First-principles data

According to r2SCAN+rVV10, Sr5LaSe6 in C2/m has a formation energy of -2.3 eV atom⁻¹.
According to DFT-r2SCAN, CuSn2S4 in Fd-3m has a formation energy of -0.4 eV atom⁻¹.
According to DFT-r2SCAN, Fe3Al13 in R3c has a formation energy of -0.2 eV atom⁻¹.
According to DFT-r2SCAN, Zr3Ru in Immm has a formation energy of -0.3 eV atom⁻¹.
At the DFT-r2SCAN level, InSnF4 in P-1 shows a formation energy of -2.3 eV atom⁻¹.
According to DFT-r2SCAN, Pa8ZrS17 in C2/m has a formation energy of -1.9 eV atom⁻¹.
At the DFT-r2SCAN level, Ti2VC2 in Cmcm shows a formation energy of -0.7 eV atom⁻¹.
According to r2SCAN+rVV10, PaIBr in C2/m has a formation energy of -1.2 eV atom⁻¹.
According to DFT-r2SCAN, Zr5TiIn3 in P63/mcm has a formation energy of -0.3 eV atom⁻¹.
According to DFT-r2SCAN, Pd2CuAu2 in C2/m has a formation energy of -0.1 eV atom⁻¹.
At the DFT-r2SCAN level, RbAsF4 in P2_1 shows a formation energy of -2.6 eV atom⁻¹.
According to DFT-r2SCAN, In3Ga11 in Immm has a formation energy of 0.1 eV atom⁻¹.
According to r2SCAN+rVV10, C13H14ClN3O2 in P2_1 has a formation energy of -0.1 eV atom⁻¹.
According to DFT-r2SCAN, calcium dioxide in Cmcm has a formation energy of -2.1 eV atom⁻¹. Measurements on CaO2 (CaC2 type, I4/mmm) find a formation enthalpy of -157.5 kcal/mol, or -2.277 eV/atom (298 K).
At the r2SCAN+rVV10 level, Fr4NpO5 in I4 shows a formation energy of -2.2 eV atom⁻¹.
At the r2SCAN+rVV10 level, La4CoTe2 in I4/mmm shows a formation energy of -1.0 eV atom⁻¹.
According to DFT-r2SCAN, CaInNbO5 in C2/c has a formation energy of -2.6 eV atom⁻¹.
According to r2SCAN+rVV10, Lu5Au2Te2 in Cmce has a formation energy of -1.1 eV atom⁻¹.
At the DFT-r2SCAN level, Mg2Cu4Zn3 in C2/m shows a formation energy of -0.1 eV atom⁻¹.
At the DFT-r2SCAN level, AgReCl6 in R-3 shows a formation energy of -0.8 eV atom⁻¹.
At the DFT-r2SCAN level, BaRu(AsO4)2 in P-3 shows a formation energy of -1.7 eV atom⁻¹.
According to DFT-r2SCAN, type-I clathrate Ba4Si23 has a formation energy of -0.1 eV atom⁻¹.
According to r2SCAN+U, Cu2Mn2O7 in C2/c has a formation energy of -1.1 eV atom⁻¹.
According to DFT-r2SCAN, K2Pd3US6 in Fmmm has a formation energy of -1.1 eV atom⁻¹.